First-principles data

rev-vdW-DF2 predicts that a parallel bilayer of Bi2Se3 midway between AbCaB CaBcA and AbCaB AbCaB stacking (stacking written from the bottom layer up, anion sites capitalized) (remark: not checked against measurements; sensitive to the choice of valence shells) has an energy relative to AbCaB CaBcA stacking of 48.84 meV per unit cell and an interlayer distance between facing atomic planes of 2.930 Å.